Simulation summary

We ran r²SCAN+SOC on IrSbSe4 (space group C2/m) (remark: The undoped crystal's own electrons and holes change the coefficient by 10 μV/K or more up to 10¹⁸ per cm³ at 600 K and up to 10¹⁹ at 900 K, and the second set's often at heavier doping and lower temperature too. Those values hang on the gap, and on giving electrons and holes the same relaxation time. r2SCAN usually makes a gap too narrow. HSE06 gives these bands a gap of 0.95 eV) and found that its Seebeck coefficient α at 300 K without doping is 127 uV/K, its Seebeck coefficient α at 600 K without doping is 95 uV/K and its Seebeck coefficient α at 900 K without doping is 62 uV/K.